1. Ir$_{3}$VW (space group P$\bar{1}$): r²SCAN mean Bader charge (V) 1.27 e, mean Bader charge (W) 1.02 e, mean Bader charge (Ir) -0.76 e
2. Ga$_{2}$Pt$_{2}$Y (space group P4/nmm): r²SCAN mean Bader charge (Y) 1.85 e, mean Bader charge (Pt) -1.36 e, mean Bader charge (Ga) 0.43 e
3. IrNi$_{2}$PdSi$_{2}$ (space group P4mm): r²SCAN mean Bader charge (Ni) -0.24 e, mean Bader charge (Ir) -0.87 e, mean Bader charge (Pd) -0.35 e, mean Bader charge (Si) 0.85 e
4. CuAl3Se5 (space group P1): r²SCAN mean Bader charge (Cu) 0.41 e, mean Bader charge (Al) 2.21 e, mean Bader charge (Se) -1.41 e
5. Ga$_{3}$RbS$_{5}$ (space group P2$_{1}$/c): r2SCAN+rVV10 mean Bader charge (Rb) 0.86 e, mean Bader charge (Ga) 1.31 e, mean Bader charge (S) -0.96 e
6. AsSb$_{3}$Te$_{3}$ (space group R$\bar{3}$m): r2SCAN+rVV10 mean Bader charge (Sb) 0.50 e, mean Bader charge (As) -0.31 e, mean Bader charge (Te) -0.39 e
7. Bi$_{3}$La$_{8}$SeTe$_{4}$ (space group R$\bar{3}$m): r2SCAN+rVV10 mean Bader charge (La) 1.53 e, mean Bader charge (Bi) -1.64 e, mean Bader charge (Te) -1.44 e, mean Bader charge (Se) -1.53 e
8. B$_{4}$HfTa (space group Immm): r²SCAN mean Bader charge (Hf) 1.70 e, mean Bader charge (Ta) 1.48 e, mean Bader charge (B) -0.80 e
9. Sr3Nb2O7 (space group I4/mmm): r²SCAN mean Bader charge (Sr) 1.60 e, mean Bader charge (Nb) 2.47 e, mean Bader charge (O) -1.39 e
10. B2 MgTm (space group Pm$\bar{3}$m): r²SCAN mean Bader charge (Tm) 0.69 e, mean Bader charge (Mg) -0.69 e
11. NaBrO₄·H₂O (space group C2/c, No. 15): r²SCAN mean Bader charge (Na) 0.90 e, mean Bader charge (H) 0.62 e, mean Bader charge (Br) 2.84 e, mean Bader charge (O) -1.00 e
12. C13H12Cl2O5 (space group P21): r2SCAN+rVV10 mean Bader charge (C) 0.33 e, mean Bader charge (H) 0.18 e, mean Bader charge (O) -1.19 e, mean Bader charge (Cl) -0.26 e